At the DFT (r2SCAN) level, LiCuAl$_{2}$S$_{4}$ (#82) shows a nearest-neighbour bond length d(Al–S) of 2.26 Å, a nearest-neighbour bond length d(Cu–S) of 2.33 Å and a nearest-neighbour bond length d(Li–S) of 2.39 Å. At the r²SCAN+rVV10 level, SrLa$_{2}$Se$_{4}$ (#62) shows a nearest-neighbour bond length d(La–Se) of 2.90 Å and a nearest-neighbour bond length d(Sr–Se) of 3.18 Å. At the r²SCAN+rVV10 level, C$_{13}$H$_{10}$N$_{2}$O (#4) shows a nearest-neighbour bond length d(H–N) of 1.02 Å, a nearest-neighbour bond length d(H–O) of 1.02 Å, a nearest-neighbour bond length d(C–H) of 1.08 Å, a nearest-neighbour bond length d(C–N) of 1.33 Å, a nearest-neighbour bond length d(C–O) of 1.35 Å and a C–C nearest-neighbor distance of 1.38 Å. According to r²SCAN+rVV10, C$_{9}$H$_{14}$N$_{2}$O$_{2}$S$_{2}$ (#2) has a nearest-neighbour bond length d(C–H) of 1.08 Å, a nearest-neighbour bond length d(C–O) of 1.21 Å, a nearest-neighbour bond length d(C–N) of 1.34 Å and a nearest-neighbour bond length d(C–S) of 1.67 Å. At the DFT (r2SCAN) level, ordered Hf$_{0.5}$Ti$_{0.5}$CuGe$_{2}$ (#99) shows a nearest-neighbour bond length d(Cu–Ge) of 2.46 Å, a Ge–Ge nearest-neighbor distance of 2.63 Å, a nearest-neighbour bond length d(Ti–Ge) of 2.72 Å and a nearest-neighbour bond length d(Hf–Ge) of 2.76 Å. At the DFT (r2SCAN) level, Hf$_{2}$RuB$_{2}$ (#127) shows a B–B nearest-neighbor distance of 1.85 Å, a nearest-neighbour bond length d(Hf–B) of 2.49 Å and a nearest-neighbour bond length d(Ru–B) of 2.49 Å. At the DFT (r2SCAN) level, MgTiPd2Ga2 (P-3m1) shows a nearest-neighbour bond length d(Pd–Ga) of 2.51 Å, a nearest-neighbour bond length d(Ti–Ga) of 2.84 Å and a nearest-neighbour bond length d(Mg–Ti) of 2.93 Å. According to r²SCAN+rVV10, ErMo(CN)8·4H2O (P4/nmm, #129) has a nearest-neighbour bond length d(O–H) of 0.98 Å, a nearest-neighbour bond length d(C–N) of 1.16 Å, a nearest-neighbour bond length d(Mo–C) of 2.14 Å and a nearest-neighbour bond length d(Er–O) of 2.33 Å. At the DFT (r2SCAN) level, Sc$_{5}$Rh$_{6}$Sn (#71) shows a nearest-neighbour bond length d(Sc–Rh) of 2.75 Å and a nearest-neighbour bond length d(Rh–Sn) of 2.79 Å. At the r²SCAN+U level, NiAsO$_{2}$ (#1) shows a nearest-neighbour bond length d(As–O) of 1.75 Å and a nearest-neighbour bond length d(Ni–O) of 1.99 Å. According to DFT (r2SCAN), AgFeOSe (#129) has a nearest-neighbour bond length d(Fe–O) of 2.02 Å, a nearest-neighbour bond length d(Fe–Se) of 2.36 Å and a nearest-neighbour bond length d(Ag–Se) of 2.72 Å. At the r²SCAN+rVV10 level, Rb3Ca2MgCl9 (P-3m1) shows a nearest-neighbour bond length d(Mg–Cl) of 2.48 Å, a nearest-neighbour bond length d(Ca–Cl) of 2.66 Å and a nearest-neighbour bond length d(Rb–Cl) of 3.68 Å.